DFT results

tetragonal calcium hydride iodide (CaHI) [P4/nmm], (001) surface, top layer I, then Ca by r²SCAN+rVV10 => surface energy 0.1 J/m2
(001)-oriented orthorhombic Ag1 Cu1 F8 Ni2 surface [Cmmm], top layer half a plane of AgF₂, then Ni by r²SCAN => surface energy 0.6 J/m2
(001)-oriented monoclinic O4 Ti1 V1 surface [C2/m], top layer O, then VO by r²SCAN+U => surface energy 0.8 J/m2
orthorhombic chrome carbide (Cr₃C₂) [Pnma], (101) surface, top layer C, then Cr, Cr and CrC by r²SCAN => surface energy 2.3 J/m2
monoclinic lanthanum pentaphosphide (LaP₅) [P2₁/m], (001) surface, top layer La, then 2 P by r²SCAN => surface energy 0.6 J/m2
(101̄1)-oriented hexagonal Co3 Si1 surface [P6₃/mmc], top layer CoSi, then 2 Co by r²SCAN => surface energy 2.1 J/m2
(010)-oriented low-temperature 4H-strontium manganite surface, top layer half a plane of Sr₂O₂, then 2 O by r²SCAN+U => surface energy 1.1 J/m2
(100)-oriented orthorhombic Rb2 Se5 surface [P2₁2₁2₁], top layer half a plane of Se, then Rb by r²SCAN+rVV10 => surface energy 0.3 J/m2
(001)-oriented tetragonal Nb1 Pt2 Zn1 surface [P4/mmm], top layer half a plane of Zn, then Pt by r²SCAN => surface energy 1.8 J/m2
Sr3Cu2Sc2O5S2 [I4/mmm], (101) surface, ending in half a plane of Sr over O by r²SCAN => surface energy 0.9 J/m2
(010)-oriented monoclinic Ag1 Cd1 In1 Se3 surface [Cm], top layer Ag1 Cd1 In1 Se3, then Ag1 Cd1 In1 Se3 by r²SCAN+rVV10 => surface energy 0.4 J/m2
YbPtSb [F-43m], (110) surface, ending in YbPtSb over YbPtSb by r²SCAN => surface energy 1.0 J/m2
(100)-oriented LT-TiPtGe surface, top layer half a plane of Pt, then TiGe by r²SCAN => surface energy 2.2 J/m2
(100)-oriented orthorhombic lanthanum ferrite surface [Pnma], top layer 2 O, then La by r²SCAN+U => surface energy 1.2 J/m2
(101̄4)-oriented rhombohedral cobalt hexafluorozirconate surface, top layer half a plane of F, then half a plane of F and CoZrF₂ by r²SCAN+U => surface energy 0.7 J/m2
La3Ni4Ge4 [Immm], (100) surface, ending in La3Ni4Ge4 over La3Ni4Ge4 by r²SCAN => surface energy 1.4 J/m2